Na2Ba2UO2S4 (space group No. 2), substitutional Mg on the Na site, defect formation energy minimized over growth conditions
functional: r2SCAN with HSE06 band edges
remark: further charges may be stable
formation energy with Fermi level in mid gap: 0.66 eV